orthorhombic ordered In0.25Ga0.75As0.25Sb0.75 (Pmm2), neutral In vacancy defect, 32-atom cell
functional: HSE06
calculated HOMO-LUMO energy gap ΔEHL: 0.000 eV